DFT results

compound  symmetry  method  shear modulus [GPa]  Young's modulus [GPa]
LaCdON  R-3m  r2SCAN  46  123
Ca$_5$Ni$_4$V$_6$O$_{24}$  I4$_1$22  r²SCAN+U+rVV10  57  146
NbGaAl  Imm2  r2SCAN  27.7  77.7
Sm$_3$Si$_6$N$_{11}$  P4bm  r2SCAN  107  262
YNi$_4$Sn  Cmmm  r2SCAN  66  173
LaYRh$_2$  Amm2  r2SCAN  25  67
KLaAuAs  P4/mmm  r²SCAN+rVV10  21  54
hexagonal Mg$_2$Ni  -  r2SCAN  32  84
TaNi$_4$Bi  P4/nmm  r2SCAN  42  105
NaHf$_2$N$_3$  P$\bar{3}$m1  PBEsol  92  227
Sc$_3$Mn$_4$Fe$_{14}$In$_4$Sn$_{14}$  Amm2  r2SCAN  62  154
HfZr2V2MnGe3  Pmmn  r2SCAN  82  203
La$_3$RhC$_4$  C2/m  r²SCAN+rVV10  32  86
NaAuIn$_3$Pb  Cmcm  r2SCAN  14  38
SrMg$_2$Ge$_2$  I4/mmm  r2SCAN  38  91
TaNiPd$_4$Au$_4$  Amm2  r2SCAN  44  121
Ti6Fe5In2  I4/mmm  r2SCAN  46  120
Zn$_5$SeS$_4$  I$\bar{4}$m2  r2SCAN  34  90
BaLaNi$_4$In$_4$  P2/m  PBEsol  29  75
Ti$_2$Co$_5$Al$_3$  R$\bar{3}$m  r2SCAN  123  299
Mg$_9$In$_2$O$_{12}$  C2/m  r2SCAN  108  262
SrCa$_2$SnTe$_4$  P4/mmm  r²SCAN+rVV10  25  62
Ti$_{15}$Mo$_5$N$_{19}$  P4/m  r2SCAN  177  444
FeAsO$_4$  P$\bar{1}$  r²SCAN+U+rVV10  29  69
Ca4LaCu4O8Cl2  I4/mmm  r²SCAN+rVV10  55  139
Dy2O2S  P63/mmc  r2SCAN  69  176
Ag$_4$Zn$_4$Sn$_3$O$_{12}$  R3m  r2SCAN  31  86
Mg$_3$Ti$_4$ReN$_8$  R$\bar{3}$m  r2SCAN  182  438
MgNb35N18  Cm  r2SCAN  132  339
Hf5Ta3N12  R-3  r2SCAN  113  296
SrAl$_4$O$_7$  P6$_3$/m  r2SCAN  95  240
Na$_2$Th$_3$Ge$_3$  P6$_3$/mcm  r²SCAN+rVV10  38  95